{"formula": "In₂ZrI₆ (indium zirconium iodide)", "sg": "#148", "case": "atomically thin sheet, thickness of 3 layers", "xc": "HSE06", "calculated band gap [eV]": 1.96}
{"formula": "Ni₆AgS₈ (nickel silver sulfide)", "sg": "#148", "case": "neutral interstitial S, supercell size: 30 atoms, reference: pure elements", "xc": "SOGGA", "remark": "doubtful: it includes the strain energy of another functional's geometry", "defect formation energy [eV]": 0.79}
{"formula": "Mn-Ir-Al compound MnIr₂Al₃", "sg": "#123", "case": "(110)-oriented surface, 8.3 Å thick", "xc": "PBEsol", "calculated band gap [eV]": 0.00}
{"formula": "TaTi2Sn2Se10", "sg": "P3m1", "xc": "optB88-vdW", "density of states within about 0.4 eV of the Fermi level [states/eV per atom]": 0.341}
{"formula": "PtSSe", "sg": "#6", "case": "atomically thin sheet, thickness 1 layer", "xc": "HSE06+BSE", "binding energy of the lowest direct exciton [eV]": 0.565, "energy of the lowest bright exciton [eV]": 1.749}
{"formula": "Co₇Ge (cobalt germanide)", "sg": "#25", "case": "neutral Ge vacancy, supercell of 32 atoms, under germanium-rich conditions", "xc": "r²SCAN", "defect formation energy [eV]": 1.82}
{"formula": "Ba₃Zn₄Ge₂ (barium zinc germanide)", "sg": "#12", "case": "(110)-oriented surface, 16.5 Å thick", "xc": "r2SCAN+SOC", "density of states within about 0.2 eV of the Fermi level [states/eV per atom]": 0.580}
{"formula": "SrHOBr", "sg": "P63mc", "case": "(11-20) surface, 8.3 Å film", "xc": "HSE06", "distance between the film's outermost nuclei [Å]": 7.053, "shortest distance between two atoms [Å]": 0.959}